{"formula": "LiPbO(OH)", "sg": "#129", "xc": "rev-vdW-DF2", "ρ_calc [g/cc]": 6.76}
{"formula": "double perovskite Ba2MgMoO6", "xc": "r2SCAN+rVV10", "ρ_calc [g/cc]": 6.21, "formation energy with respect to competing phases [meV/atom]": -49, "cohesive energy (E_coh) [eV/atom]": 5.90}